* As vacancy near the HfO2/Ga-terminated GaAs(001) interface, interface 1 (HfO2 on the upper cation-terminated (001) face of GaAs), 4.7 Å into GaAs, bonded to 4 Ga: hybrid DFT (HSE06) (remark: one site in one model; the defect moves or rebonds away from this site; not converged with the cell's size; this method missed its lab check) ε(-1/-3) − E_VBM, GaAs 1.04 eV, EC − Et (-1/-3, GaAs) 0.21 eV, -1/-3 CTL referenced to the VBM of amorphous HfO2 3.20 eV, (-1/-3) charge transition level below the CBM of amorphous HfO2 2.35 eV